Simulation summary

crystal & symmetry & method & formation energy [eV per atom] \\
\hline
CrCoGeO6 & P42nm & r2SCAN+U & -1.60 \\
PuSr2LiSe4 & P2/m & r2SCAN+rVV10 & -2.01 \\
Sc2AlB2 & Cmmm & DFT-r2SCAN & -0.69 \\
PaRb5O5 & C2/c & DFT-r2SCAN & -2.20 \\
L12 Pd3Cr & Pm-3m & DFT-r2SCAN & -0.16 \\
PdCu4Zn15 & P4/mmm & DFT-r2SCAN & -0.11 \\
Zn5NbZr6 & Immm & DFT-r2SCAN & -0.24 \\
CuPO4 & Pnma & DFT-r2SCAN & -1.57 \\
ScCuSrSe3 & P21/m & DFT-r2SCAN & -1.69 \\
ZrNb7 & R-3m & DFT-r2SCAN & 0.05 \\
C13H22N2O & P-1 & r2SCAN+rVV10 & -0.20 \\
Pd3RuLa2As4 & P-4m2 & DFT-r2SCAN & -0.92 \\
VCr2K2S6 & C2/m & DFT-r2SCAN & -1.21 \\
GaCa3As3 & P63/m & r2SCAN+rVV10 & -1.12 \\
YPm3Na4S8 & R-3m & DFT-r2SCAN & -2.11 \\
Rb2LiRhF6 & R-3m & DFT-r2SCAN & -2.67 \\
PuMgLi2O4 & I-4m2 & DFT-r2SCAN & -2.73 \\
CuCaF4 & I41/a & r2SCAN+U & -3.02 \\
CoYBr & P-3m1 & r2SCAN+rVV10 & -1.10 \\
CoMg6Te2 & P-62m & DFT-r2SCAN & -0.31 \\
ZnPd3Sb8 & R-3 & DFT-r2SCAN & -0.22 \\
AcLiSiO4 & Pnma & DFT-r2SCAN & -3.22 \\
Fe3KCl12 & R3c & r2SCAN+U+rVV10 & -0.92 \\
Ti2Ta4C3S3 & C2/c & DFT-r2SCAN & -1.07 \\
PaHTeBr & R3m & r2SCAN+rVV10 & -1.11 \\
BiSr3As & P21/c & r2SCAN+rVV10 & -1.20 \\
FeGeMoO6 & P42nm & r2SCAN+U & -1.87 \\
LiBi(BO3)2 & R-3 & DFT-r2SCAN & -1.96 \\
PuCrK2S4 & P2/m & DFT-r2SCAN & -1.55 \\
MnSnRuO6 & P42nm & r2SCAN+U & -1.66 \\
Sr3C3Te & P-6m2 & DFT-r2SCAN & -0.62 \\
SnAg2Mg & P4/mmm & DFT-r2SCAN & -0.08 \\